Task: estimate the RPBE on rescaled r²SCAN geometries result for a free-standing 0.64 nm diameter [100] nanowire of NiSi (space group Pnma) (14 atoms per repeat, as Ni7Si7, 300 K, current along the wire) (remark: not checked against measurements; partly reconstructed from the ideal cut; functionals differ widely on its moments).
Answer: ballistic conductance 1.72 G₀, ballistic conductance per cross-sectional area 0.397 ×10¹⁵ S/m², ratio to the bulk's ballistic conductance per area 0.623, ratio to the bulk's conductivity (at the same constant relaxation time) 0.194 and share of the ballistic conductance in the majority spin channel 46 %

Task: estimate the rev-vdW-DF2//r²SCAN+rVV10 result for the reaction OH* + benzotriazole → C6H4N3* + H2O on methylated amorphous SiO2 (a model of SiOCH), with 2.8 Si-CH3 and 1.4 OH per nm² (1.45 nm² cell) (remark: r2SCAN+rVV10 missed its lab check on barriers; one patch of a glass that a learned potential made; the slab may have a lower form).
Answer: activation barrier (from the adsorbed state) 1.40 eV and transition-state energy (relative to the separated reactants) 0.50 eV

Q: What does ωB97M-V//ωB97X-D3(BJ) give for the gas-phase dissociation ZnEt(OiPr)⁺ → Zn(OiPr) + C2H5⁺ (remark: not checked against measurements)?
A: The dissociation energy at 0 K is 2.24 eV.

Task: estimate the PBEsol ΔSCF on r²SCAN+rVV10 geometries result for an O atom (in C2H6GaO; bonded to H and Ga, and to Zn of the surface) of the adsorbed product of the step O-GaEt2* + H2O → O-GaEt(OH)* + C2H6 (earlier: GaEt3 binds at O-H and loses Et as C2H6) on hydroxyl-covered wurtzite-type ZnO(0001) bearing 5.6 bridge-bonded OH groups per square nanometer (adsorbed at an areal density of 0.92/nm²) (remark: its lab check passed, but had no case like this; the slab has an unscreened polarization field; the slab's own field lowers the top's lines by roughly 0.2 eV against the substrate's; the product may have lower forms).
Answer: core-level O 1s binding energy (from the vacuum level of the adsorbate-free surface, calibrated to one measured line) 535.00 eV and core-level O 1s binding-energy shift (relative to the substrate's own line) 1.47 eV

Task: estimate the DD-r²SCAN result for an antimony-on-nitrogen substitution in beta-silicon nitride (space group P6₃/m, hexagonal) (most stable geometry for each charge state) (remark: not checked against measurements).
Answer: lowest principal value of the elastic dipole (positive if it expands the crystal) (charge +2, Fermi level at the valence band top) 7.3 eV, middle principal value of the elastic dipole (positive if it expands the crystal) (charge +2, Fermi level at the valence band top) 45.5 eV and highest principal value of the elastic dipole (positive if it expands the crystal) (charge +2, Fermi level at the valence band top) 45.5 eV

Q: What does r²SCAN+rVV10 give for α-In₂Se₃-like monolayer Ga₂Se₃ (at +4% biaxial strain, in a form with sixfold metals and the middle anion moved along a lattice vector, on the polar form's lattice) (remark: not checked against measurements)?
A: The energy relative to the polar form is -43.50 meV per 5-atom cell.

Task: estimate the r2SCAN meta-GGA result for an In atom (bonded to 6 O; 3.03 Å from the defect) at interstitial H (charge -1; as H on metal; nearest metals Zn at 1.6 Å, Ga at 1.8 Å, In at 3.0 Å, Zn at 3.5 Å and In at 3.5 Å) in amorphous indium gallium zinc oxide with an atomic ratio of In:Ga:Zn = 2:1:2 (remark: such values missed their lab check, which had only other elements; a learned potential made the glass; usually not the lowest form at this charge; includes a lasting rearrangement of the glass).
Answer: quadrupole coupling C_Q of ¹¹⁵In -164 MHz and field-gradient asymmetry η 0.88

Q: What does r²SCAN + spin-orbit coupling + Boltzmann transport give for Heusler Ni₂HfAl (space group Fm3̄m, cubic) (remark: the same calculation in r2SCAN missed its lab check; the mean free path is too short for Boltzmann transport to be reliable)?
A: The phonon-limited resistivity at 295 K is 39.1 μΩ cm, the phonon-limited resistivity at 373 K is 49.4 μΩ cm and the phonon-limited resistivity at 673 K is 87.1 μΩ cm.